DFT results

FeB-type HfSi [Pnma], +1.12% shear strain between [010] and [100] | DFT-PBEsol | calculated band gap: 0.00 eV
I5In2Tl3 [C2/m] | BLYP | calculated band gap: 1.85 eV
ilmenite-type LiNbO3 | DD-r²SCANH | calculated band gap: 6.50 eV; vs experiment: LiNbO3 (R3c): optical gap = 3.81 eV (powder, direct allowed Tauc fit, UV-Visible Tauc plot)
K2AgRhH6 [P-3m1] | evGW0@r²SCAN | calculated band gap: 4.39 eV